rev-vdW-DF2 with spin-orbit coupling run on AbC/AcB structure of antiparallel (AP) bilayer HfS₂, ε_biaxial = +4%, registry given bottom first, anions in caps (remark: not checked against measurements) finished: avg. ESP at upper-layer atoms minus avg. ESP at lower-layer atoms = -1.3 mV
rev-vdW-DF2 with spin-orbit coupling run on AbC/AcB structure of antiparallel (AP) bilayer SnS₂, out-of-plane pressure of 1 GPa, stacking labeled bottom to top, anions in uppercase (remark: not checked against measurements) finished: avg. ESP at upper-layer atoms minus avg. ESP at lower-layer atoms = 30.5 mV
HSE06 on r2SCAN+rVV10 geometries run on parallel-stacked bilayer BN (Ab Bc registry), ε_biaxial = -4%, registry given bottom first, anions in caps (remark: not checked against measurements) finished: avg. ESP at upper-layer atoms minus avg. ESP at lower-layer atoms = 87.9 mV
HSE06 on r2SCAN+rVV10 geometries run on parallel-aligned InSe homobilayer with AbbA-BccB stacking order, out-of-plane pressure of 8 GPa, stacking labeled bottom to top, anions in uppercase (remark: not checked against measurements; rough at this method's coarser settings) finished: avg. ESP at upper-layer atoms minus avg. ESP at lower-layer atoms = 11.2 mV
HSE06 on r2SCAN+rVV10 geometries run on AbC/AcB structure of antiparallel (AP) bilayer PtS₂, registry given bottom first, anions in caps (remark: not checked against measurements) finished: avg. ESP at upper-layer atoms minus avg. ESP at lower-layer atoms = 86.8 mV
rev-vdW-DF2 with spin-orbit coupling run on a bilayer of α-In2Se3 (fourfold side down) on α-In2Se3 (fourfold side up) in AcBbA BcCaB stacking, under a vertical pressure of 1 GPa, sites lettered from the bottom, anions in capitals (remark: not checked against measurements; a layer's own planes slip at some shifts, so it may keep its form only by symmetry) finished: avg. ESP at upper-layer atoms minus avg. ESP at lower-layer atoms = -14.5 mV
HSE06 on r2SCAN+rVV10 geometries run on AbC/AcB structure of antiparallel (AP) bilayer ZrSe₂, out-of-plane pressure of 8 GPa, stacking labeled bottom to top, anions in uppercase (remark: not checked against measurements) finished: avg. ESP at upper-layer atoms minus avg. ESP at lower-layer atoms = 35.5 mV
HSE06 on r2SCAN+rVV10 geometries run on AbC/AcB structure of antiparallel (AP) bilayer HfSe₂, out-of-plane pressure of 1 GPa, stacking labeled bottom to top, anions in uppercase (remark: not checked against measurements) finished: avg. ESP at upper-layer atoms minus avg. ESP at lower-layer atoms = 50.0 mV